Within rev-vdW-DF2//r²SCAN+rVV10, the etch step (*N)2Si(OH)2 + H2O(g) + H2O(g) → (*N)Si(OH)3 + *NH + H2O(g) (H2O breaking the Si-N back bond, with a second H2O as the proton's relay; once the site has reacted with 1 H2O; the site also has a dative bond to *NH2) on β-Si3N4(0001) with 6.0 × 10¹⁴ OH/cm² and 6.0 × 10¹⁴ NH/cm² (in-plane cell area of 1.50 nm²) (remark: r2SCAN+rVV10 missed its lab check on barriers; a better way to the gas may need less; a higher saddle may lie on the way; includes the relief of any strain from the step before; the saddle covers only part of the step; the surface is metastable, as it has a lower form) is found to have an overall barrier (largest rise from any state to a later one, desorption included) of 1.41 eV. The etch step (*Si)GeH(OH)2 + H(g) → *Si• + GeH2(OH)2(g) (H• breaking the last Ge-Si back bond, from the Ge side) on Si(111), with one H on each top Si atom (1.15 nm² cell) was studied in HSE06-D3(BJ)//r²SCAN+rVV10 with a CCSD(T) cluster correction (remark: this method missed its lab check on barriers; for an etchant aimed at that atom, though a free one may go elsewhere; no saddle was found; semilocal DFT tends to lower or remove radicals' barriers), where its overall barrier (largest rise from any state to a later one, desorption included) equals 0.25 eV. inward diffusion of B at the stepped Ru(10-15) surface (1.0 B atoms/nm², from its most stable site on the surface to that up to 2.15 Å deep) was studied in RPBE on rescaled rev-vdW-DF2 geometries (remark: not checked against measurements; the highest saddle may be that of a move along the surface; the saddle leads to a state with a displaced host atom), where its overall barrier (without zero-point energy) equals 1.65 eV. The etch step *Al + *OH + HCl(g) → *Al-Cl + H2O(g) (HCl turning OH into H2O; once the site has reacted with 1 HCl) on Al2O3(1-102) (α phase, clean surface) (in-plane cell area of 1.22 nm²) was studied in r²SCAN+rVV10 (remark: not checked against measurements; a higher saddle may lie on the way; includes a rearrangement after desorption; the saddle covers only a later part of the step), where its overall barrier (largest rise from any state to a later one, desorption included) equals 1.61 eV. Within rev-vdW-DF2//r²SCAN+rVV10, the reaction O-H* + ZrCp(NMe2)3 → O-Zr(C5H5)(NMe2)2* + HNMe2 (first ligand exchange) on monoclinic HfO2(-111) surface, hydroxylated to 2.3 terminal OH nm⁻² and 2.3 bridging OH nm⁻², with 2.3 H2O nm⁻² (surface supercell of 1.31 nm²) (remark: r2SCAN+rVV10 missed its lab check on barriers; includes a rearrangement after desorption) is found to have an overall barrier (largest rise from any state to a later one, desorption included) of 0.20 eV. Within HSE06-D3(BJ)//r²SCAN+rVV10 with a ωB97M-V cluster correction, the reaction O-SiH2I* + H2O2 → O-SiHI(OH)* + H2O (oxidant's insertion; following O-H* + SiH2I2 → O-SiH2I* + HI; the grafted Si is bonded to one O of the surface) on SiO2(101) (α-cristobalite, 4.9 single silanols/nm²) (simulation cell of area 1.63 nm²) (remark: not checked against measurements; a lower path may exist; other bonds change too) is found to have an overall barrier (largest rise from any state to a later one, desorption included) of 1.55 eV. The ligand transfer F* + Al(CH3)3 → CH3* + AlF(CH3)2, which hands CH3 to a top Al atom (originally bonded to 5 F) on a-AlF3 (cell area 1.39 nm²) was studied in ωB97M-V//r²SCAN+rVV10 (remark: r2SCAN+rVV10 missed its lab check on barriers; a higher saddle may lie on the way; a more strongly bound state lies off this path; one site of one small amorphous model), where its overall barrier (largest rise from any state to a later one, desorption included) equals 1.25 eV. Within RPBE on rescaled rev-vdW-DF2 geometries, diffusion of subsurface N toward the Ni/Si-terminated NiSi(010) surface (axes b < a < c, outward move of the weakest-bound N from an adlayer of 5.2 atoms/nm² (3 per cell), from its most stable site no more than 2.15 Å below the surface to the most stable surface site, other N atoms left on the surface) (remark: not checked against measurements) is found to have an overall barrier (without zero-point energy) of 0.17 eV. The ligand transfer F* + Hhfac → hfac* + HF, which hands hfac to a top Hf atom (originally bonded to 6 F) on HfF4(-111) (1.78 nm² cell) was studied in ωB97M-V//r²SCAN+rVV10 (remark: r2SCAN+rVV10 missed its lab check on barriers; a more strongly bound state lies off this path), where its overall barrier (largest rise from any state to a later one, desorption included) equals 0.79 eV. Within BEEF-vdW on rescaled rev-vdW-DF2 geometries, outward diffusion of N at the Cu(100) surface (the most weakly bound atom of an adsorbed layer of 5.1 N atoms/nm² (3 per cell), with the others left on the surface, from its most stable site up to 2.15 Å deep to that on the surface) (remark: not checked against measurements) is found to have an overall barrier (without zero-point energy) of 0.47 eV. The ligand transfer F* + Hacac → acac* + HF, which hands acac to a top Ga atom (originally bonded to 3 N and 3 F) on (0001) surface of GaN with an F : top-Ga ratio of 3 : 4 (cell area 1.40 nm²) was studied in rev-vdW-DF2//r²SCAN+rVV10 (remark: r2SCAN+rVV10 missed its lab check on barriers; a higher saddle may lie on the way; a more strongly bound state lies off this path; other bonds change too; the barrier may be largely the molecule's release from another site; the polar slab has an unscreened field), where its overall barrier (largest rise from any state to a later one, desorption included) equals 1.13 eV.